Computed values

According to PBEsol on HSE06 geometries, Sc on Hf's site next to Ta on Hf's site in HfO2 (Pca21) (charge -1, spin 1/2, about C1 symmetry, nucleus: Hf with 7 O at 2.04 to 2.23 Å, 3.45 Å from the atom with the most spin) (remark: hardly checked against measurements for such a metal; the electron may be partly the host's own; the isotropic part lacks core polarization) has a ¹⁷⁷Hf Fermi contact hyperfine interaction of 20.7 MHz and a ¹⁷⁷Hf dipolar HFC A<sub>dip</sub> (A∥ = A<sub>iso</sub> + 2A_dip) of -0.44 MHz.